Crystal	Space group	System	Theory	Remark	Result
Cl adatom on Ir(111) precovered with 5.8 O atoms per nm²	-	surface cell area 1.03 nm²	r2SCAN+rVV10//rev-vdW-DF2	the same calculation in rev-vdW-DF2 missed its lab check on clean surfaces	E_ad (negative = bound) -3.06 eV; shift in adsorption energy vs. the clean surface (positive if weaker) 0.34 eV
amorphous In-Ga-Zn oxide (In:Ga:Zn = 1:4:1)	-	O atom (bonded to 2 Ga and 1 Zn; 3.61 Å from the defect) at an O vacancy (charge 0; the missing O was bonded to 3 Ga; nearest metals Ga at 1.5 Å, Ga at 1.7 Å, Ga at 2.3 Å, Ga at 3.1 Å and Zn at 3.1 Å)	LAK on r2SCAN geometries	such values missed their lab check; a learned potential made the glass; the sign means little, as η is near 1	oxygen-17 quadrupolar coupling C_Q 4.87 MHz
amorphous In-Ga oxide (In:Ga = 1:1)	-	In atom (bonded to 4 O and 1 H; to 5 O without the defect; 1.98 Å from the defect) at interstitial H (charge -1; as H on metal; nearest metals Ga at 1.8 Å, In at 2.0 Å, In at 2.7 Å, In at 3.1 Å and In at 3.4 Å)	r2SCAN	such values missed their lab check, which had only other elements; a learned potential made the glass; usually not the lowest form at this charge; includes a lasting rearrangement of the glass	¹¹⁵In quadrupolar coupling constant C_Q -279 MHz; EFG tensor asymmetry 0.73
an adatom of F on free-standing monolayer h-BN	-	-	HSE06	such values missed their lab check	ε(0/-1) − E_v 1.35 eV; (0/-1) charge transition level relative to the vacuum level -5.22 eV
amorphous Ta2O5 with 4.7 OH/nm²	-	reaction aniline → NHPh* + H* (by N-H scission), 1.27 nm² supercell	HSE06-D3(BJ)//r2SCAN+rVV10	r2SCAN+rVV10 missed its lab check on barriers; one patch of a glass that a learned potential made; the slab has a lower form	transition-state energy relative to the adsorbed state 1.47 eV; transition-state energy referenced to the reactants at infinite separation -0.15 eV
dissociative ionization of gas-phase NSi2H6 by electron impact to give SiH3NSiH2⁺ + H + 2e⁻	-	parent molecule: disilylaminyl radical	r2SCAN-D4//ωB97X-D3(BJ)	not checked against measurements	thermochemical threshold E_th(0 K) 10.54 eV
amorphous InGaZnO4 of low density (5.24 g/cm³)	-	Ga atom (with a share of the trapped electrons; neighbours O at 1.86, 1.89 and 1.91 Å; nearest metal Ga at 2.57 Å; 1.57 Å from the defect) at an O vacancy (charge 0; the missing O was bonded to 2 Ga and 1 Zn; nearest metals Ga at 1.4 Å, Ga at 1.6 Å, Zn at 2.2 Å, Ga at 3.3 Å and In at 3.3 Å)	HSE06 ΔSCF on r2SCAN geometries	not checked against measurements; a learned potential made the glass	Ga 2p XPS binding energy shift vs. the mean over Ga atoms in the defect-free film -0.44 eV
CaIn2	P63/mmc	r2SCAN structure	PBEsol + Boltzmann transport with a constant mean free path	not checked against measurements	three-axis average of the transverse orbital MR at a field-mean free path product of 100 T nm 2.2 %; three-axis average of the transverse orbital MR at a field-mean free path product of 1000 T nm 80 %; longitudinal orbital magnetoresistance Δρ/ρ at Bℓ = 100 T nm, averaged over three axes 0.60 %; longitudinal orbital magnetoresistance Δρ/ρ at Bℓ = 1000 T nm, averaged over three axes 9.5 %
Ti2Rh	I4/mmm	r²SCAN geometry	r2SCAN + SOC	-	ρλ along the a axis at constant λ 12.9 ×10⁻¹⁶ Ω m²; (ρ₀λ)_c, constant mean free path 22.2 ×10⁻¹⁶ Ω m²; ρλ product (constant mean free path, from the direction-averaged conductivity) 15.0 ×10⁻¹⁶ Ω m²
AlN	-	substitutional arsenic on the nitrogen site, neutral defect, directionally averaged	PBEsol (partly with r2SCAN force constants) + T-matrix and Boltzmann transport	the same calculation in r2SCAN missed its lab check	lattice thermal conductivity κ_L (300 K, 1e17 defects/cm³) 311 W m-1 K-1; κ_lat(300 K) at a defect concentration of 1×10¹⁸ cm⁻³ 298 W m-1 K-1; κ_ph (T = 300 K, n_def = 1 × 10¹⁹ cm⁻³) 239 W m-1 K-1; phonon thermal conductivity at 300 K and a defect density of 1 × 10²⁰ cm⁻³ 120 W m-1 K-1; lattice part of the thermal conductivity at 300 K with 1 × 10²¹ defects per cm³ 38.1 W m-1 K-1
ZrO2:Ca (Pca2₁, 3.12% cation-site substitution, 1.56% of O sites vacant for charge balance)	-	(001) film, +1% biaxial strain, Zr31CaO63 SQS cell, homogeneous polarization switching via the tetragonal phase	LDA	the same calculation in r2SCAN+rVV10 missed its lab check; real films switch at far lower fields	intrinsic switching field from the maximum slope of the energy path, forward 7.8 MV/cm; intrinsic coercive field for backward switching, from the steepest slope of the energy path 6.0 MV/cm
Co at the Σ5 (210)[001] symmetric tilt grain boundary in fcc Cu	-	substituting for Cu, 3.5 solute atoms per nm²	PBEsol + Landauer transport	the same calculation in r2SCAN missed its lab check on pure metals' clean boundaries; the solute hardly binds there; the solute's site lies off the boundary plane; the functionals differ widely on the added resistance; what a magnetic solute adds depends strongly on the functional	increase in resistance-area product over the clean boundary 0.238 fΩ m²; AR 0.378 fΩ m²; 1 − T̄ (T̄ = mean electron transmission probability) 30.5 %; area-normalised Landauer conductance, G/A 0.8066 ×10¹⁵ S/m²
amorphous In-Ga-O with In:Ga = 3:1	-	O atom (bonded to 4 In; 2.74 Å from the defect) at interstitial H (charge -1; as a hydroxyl; nearest metals In at 2.6 Å, In at 2.6 Å, In at 3.2 Å, Ga at 3.2 Å and In at 3.3 Å)	LAK on r2SCAN geometries	such values missed their lab check; a learned potential made the glass; it may ionize in a larger cell; metals trap two of the electrons, and in HSE06 such forms are almost never as stable as charge +1	oxygen-17 quadrupolar coupling C_Q 1.74 MHz
amorphous In-Ga-O with In:Ga = 2:1	-	In atom (neighbours O at 2.02, 2.08, 2.09, 2.11 and 2.20 Å; nearest metal In at 3.08 Å; 5.28 Å from the defect) at an O vacancy (charge +1; the missing O was bonded to 2 In and 2 Ga; nearest metals Ga at 1.8 Å, In at 2.5 Å, Ga at 2.6 Å, In at 2.8 Å and Ga at 3.4 Å)	r2SCAN	a learned potential made the glass; it may ionize in a larger cell; this form is never the stable one in HSE06	l = 0 component of the spin population in the atom's PAW augmentation sphere 0.004 electrons; n_p↑ − n_p↓ within the atomic PAW sphere 0.004 electrons; d-projected spin population within the atomic PAW sphere 0.001 electrons
a-WO3 with 4.1 OH/nm² (W native oxide model)	-	reaction O-H* + HfCl4 → O-HfCl3* + HCl at a full inhibitor layer of bis(dimethylamino)dimethylsilane (bound by SiMe2(NMe2)2 + 2 H* → SiC4H13N* + C2H7N; 2.0 per nm²), less one molecule per cell,, A = 1.46 nm², P = 10 Pa	transition-state theory on optB88-vdW//r2SCAN+rVV10	not checked against measurements; an unconfirmed saddle; one patch of a glass that a learned potential made; with estimated vibrations	log10 of the site-normalized net reaction rate in s⁻¹ at 150 °C, with competing channels neglected 4.1; log10 of the site-normalized net reaction rate in s⁻¹ at 250 °C, with competing channels neglected 4.1; log10 of the site-normalized net reaction rate in s⁻¹ at 350 °C, with competing channels neglected 4.1
Re on Mo's site in free-standing monolayer MoS2 (2H) under 2% biaxial compression	-	-	r2SCAN+rVV10	such values missed their lab check	ε(+1/0) − E_v 1.40 eV; E_c − ε(+1/0) 0.62 eV; (+1/0) charge transition level relative to the vacuum level -4.70 eV; ε(0/-1) − E_v 2.17 eV; E_c − ε(0/-1) -0.14 eV; (0/-1) charge transition level relative to the vacuum level -3.93 eV
CH2C(C)CH* → CH2CCH* + C* on Ru(10-11)	-	-	rev-vdW-DF2	-	d_TS(C–C) of the breaking bond 1.83 angstrom; magnitude of the imaginary frequency at the transition state in the rigid-slab approximation 376 1/cm; Bader charge on the adsorbate in the transition state (net) -1.04 e; ZPE(TS) − ZPE(reactant state) -0.05 eV
amorphous In-Zn-O with In:Zn = 2:1	-	O atom (bonded to 4 In; 3.04 Å from the defect) at interstitial H (charge -1; as a hydroxyl; nearest metals In at 2.3 Å, Zn at 2.3 Å, In at 2.4 Å, In at 2.5 Å and In at 2.9 Å)	r2SCAN	not checked against measurements; a learned potential made the glass; it may ionize in a larger cell; metals trap two of the electrons, and in HSE06 such forms are almost never as stable as charge +1; includes a lasting rearrangement of the glass; without the cell's charged background, about 0.2 eV higher per unit of positive charge; with the core hole its sign may differ	O 1s binding energy shift in the initial-state approximation, relative to the O mean in the pristine film -0.59 eV; initial-state O 1s core-level binding energy shift relative to the same atom in the defect-free structure -0.11 eV
reaction Co(CH3CH(CH2)CH3)Cl* → Co(CH3C(CH2)CH3)Cl* + H* on Al/Co-terminated CoAl(110)	-	-	harmonic transition-state theory on r2SCAN+rVV10//rev-vdW-DF2	the same calculation in rev-vdW-DF2 missed its lab check on barriers; the energy of spin polarization is rev-vdW-DF2's; the barrier may be too low, as DFT didn't follow the whole path; the saddle is mainly another motion than the bond's breaking; the slab's lower magnetic state isn't used	log10 of the backward rate constant in site⁻¹ s⁻¹ at 300 °C and unit coverages 1.7
Zn2SnO4	P4122	interstitial Al	DD-RSH-CAM	the guest may have taken a host atom's site; this charge state isn't settled	nearest-neighbour Al–O distance, charge state +3 1.87 angstrom
HF adsorbed on Ge(111), with one Cl on each top Ge atom	-	coverage 0.80 per nm², intact	ωB97M-V//r2SCAN+rVV10	not checked against measurements	energy of adsorption, negative when adsorption is favorable -0.13 eV
Ga2O3 with an amorphous structure	-	Ga atom (neighbours O at 1.84, 1.98, 1.98 and 2.01 Å; H at 1.60 Å; nearest metal Ga at 2.92 Å; 1.6 Å from the defect) at an O vacancy holding two H (charge 0; as two H on metals; the missing O was bonded to 3 Ga; nearest metals Ga at 1.6 Å, Ga at 1.8 Å, Ga at 2.7 Å, Ga at 2.8 Å and Ga at 3.4 Å)	HSE06 on r2SCAN geometries	such values missed their lab check; a learned potential made the glass	nuclear quadrupole coupling constant C_Q of ⁷¹Ga 4.6 MHz; EFG tensor asymmetry 0.79
transition state for the gas-phase protolysis reaction ZrF4 + HCOOH → Zr(HCOO)F3 + HF	-	singlet-state reaction	ωB97X-D3(BJ)	-	r_Zr–F (breaking bond) 2.34 angstrom; breaking-bond Zr-F MBO 0.28; r_H–O (breaking bond) 1.55 angstrom; breaking-bond H-O MBO 0.14; Zr-O distance (forming bond) 2.16 angstrom; BO_Mayer(Zr–O) of the forming bond 0.73
CuAl2	I4/mcm	Fe on Al's site	PBEsol + defect scattering theory	not checked against measurements	isotropic average of the dilute-limit defect resistivity per at.% 10.2 μΩ cm per at.%